First-principles data

Nb3W3Ge2Si (P-62m) | DFT-HSE06 | elastic constant C33 348.1 GPa | elastic constant C44 144.8 GPa | Poisson's ratio (Hill average) 0.283 | longitudinal speed of sound in a polycrystal 5.877 km/s | transverse speed of sound in a polycrystal 3.235 km/s | elastic Debye temperature 429.4 K
BiTeO (I4/mmm) | DFT-PBEsol | elastic constant C33 100.1 GPa | elastic constant C44 3.89 GPa | Poisson's ratio (Hill average) 0.402
Nb1 Pt4 (I4/m) | HISS | elastic constant C33 387.8 GPa | elastic constant C44 123.3 GPa | Poisson's ratio (Hill average) 0.351 | longitudinal speed of sound in a polycrystal 4.646 km/s | transverse speed of sound in a polycrystal 2.228 km/s | elastic Debye temperature 300.3 K
S5 Se1 Ti2 Zr1 (P3m1) | rVV10 | elastic constant C33 46.15 GPa | elastic constant C44 11.40 GPa | Poisson's ratio (Hill average) 0.240
Cd1 Rh5 (P4/mmm) | DFT-PBEsol | elastic constant C33 341.7 GPa | elastic constant C44 124.5 GPa | Poisson's ratio (Hill average) 0.287 | longitudinal speed of sound in a polycrystal 5.682 km/s | transverse speed of sound in a polycrystal 3.103 km/s | elastic Debye temperature 424.6 K
Al1 B4 W1 (P6/mmm) | DFT-HSE06 | elastic constant C33 446.8 GPa | elastic constant C44 53.68 GPa | Poisson's ratio (Hill average) 0.295 | longitudinal speed of sound in a polycrystal 7.094 km/s | transverse speed of sound in a polycrystal 3.822 km/s | elastic Debye temperature 620.6 K
Cu2 Mg1 S2 Se1 (I-4m2) | DFT-PBEsol | elastic constant C33 84.46 GPa | elastic constant C44 18.78 GPa | Poisson's ratio (Hill average) 0.403 | longitudinal speed of sound in a polycrystal 4.829 km/s | transverse speed of sound in a polycrystal 1.946 km/s | elastic Debye temperature 242.9 K
Al1 Ir1 Ti1 (P-62m) | DFT-PBEsol | elastic constant C33 284.2 GPa | elastic constant C44 87.32 GPa | Poisson's ratio (Hill average) 0.307 | longitudinal speed of sound in a polycrystal 5.584 km/s | transverse speed of sound in a polycrystal 2.948 km/s | elastic Debye temperature 399.0 K
Cr1 Ta4 W1 (P4/mmm) | DFT-PBEsol | elastic constant C33 333.3 GPa | elastic constant C44 31.11 GPa | Poisson's ratio (Hill average) 0.399 | longitudinal speed of sound in a polycrystal 4.257 km/s | transverse speed of sound in a polycrystal 1.746 km/s | elastic Debye temperature 232.3 K
Pd2 Ta5 (I4/mmm) | DFT-PBEsol | elastic constant C33 291.1 GPa | elastic constant C44 93.00 GPa | Poisson's ratio (Hill average) 0.343 | longitudinal speed of sound in a polycrystal 4.479 km/s | transverse speed of sound in a polycrystal 2.189 km/s | elastic Debye temperature 286.1 K
Co1 In5 Lu1 (P4/mmm) | DFT-PBEsol | elastic constant C33 134.3 GPa | elastic constant C44 33.95 GPa | Poisson's ratio (Hill average) 0.293 | longitudinal speed of sound in a polycrystal 3.787 km/s | transverse speed of sound in a polycrystal 2.049 km/s | elastic Debye temperature 246.7 K
Ga1 Ge1 Ni2 (P6_3/mmc) | DFT-PBEsol | elastic constant C33 234.1 GPa | elastic constant C44 15.83 GPa | Poisson's ratio (Hill average) 0.389 | longitudinal speed of sound in a polycrystal 4.926 km/s | transverse speed of sound in a polycrystal 2.100 km/s | elastic Debye temperature 302.4 K